Computed values

[PBE0-D3(BJ)//ωB97X-D3(BJ)] gas-phase dissociation 2-C4F8 → CF3CFCCF3 + F, parent molecule: (E)-octafluoro-2-butene (remark: not checked against measurements): 0 K bond dissociation energy = 4.96 eV
[CCSD(T)//ωB97X-D3(BJ)] gas-phase dissociation NHMe → CH2=NH + H, parent molecule: methylaminyl radical (remark: not checked against measurements): 0 K bond dissociation energy = 1.27 eV
[r2SCAN-D4//ωB97X-D3(BJ)] the gas-phase dissociation Rh(CO)(N2) → Rh(CO) + N2 (remark: not checked against measurements): 0 K bond dissociation energy = 1.00 eV
[ωB97M-V//ωB97X-D3(BJ)] gas-phase dissociation AlMe2(NMe2) → AlMe(NMe2) + CH3 (remark: not checked against measurements): 0 K bond dissociation energy = 3.70 eV
[PBE0-D3(BJ)//ωB97X-D3(BJ)] gas-phase dissociation 1,3-C4F6 → CF2CFCCF2 + F, parent molecule: hexafluoro-1,3-butadiene (remark: not checked against measurements): 0 K bond dissociation energy = 4.44 eV
[CCSD(T)//ωB97X-D3(BJ)] the gas-phase dissociation HfEt(NMe2) → HfEt + NMe2 (remark: not checked against measurements; the spin-orbit correction may lower a closed shell slightly too much): 0 K bond dissociation energy = 4.13 eV
[ωB97M-V//ωB97X-D3(BJ)] MoH(CO)3 → Mo(CO)3 + H (gas phase) (remark: not checked against measurements): 0 K bond dissociation energy = 1.86 eV
[ωB97M-V//ωB97X-D3(BJ)] the gas-phase dissociation RuCp(SiH3)(CO) → Ru(SiH3)(CO) + Cp (remark: not checked against measurements): 0 K bond dissociation energy = 4.30 eV
[PBE0-D3(BJ)//ωB97X-D3(BJ)] gas-phase dissociation GaMe(hfac) → Ga(hfac) + CH3, hfac: hexafluoroacetylacetonato (remark: not checked against measurements): 0 K bond dissociation energy = 1.45 eV
[CCSD(T)//ωB97X-D3(BJ)] AlHF → AlH + F (gas phase) (remark: not checked against measurements): 0 K bond dissociation energy = 5.27 eV
[PBE0-D3(BJ)//ωB97X-D3(BJ)] SiCl3(NSi2H6) → SiCl2(NSi2H6) + Cl (gas phase) (remark: not checked against measurements): 0 K bond dissociation energy = 4.67 eV
[PBE0-D3(BJ)//ωB97X-D3(BJ)] gas-phase dissociation SnCl4(PMe3) → SnCl3(PMe3) + Cl (remark: not checked against measurements): 0 K bond dissociation energy = 3.29 eV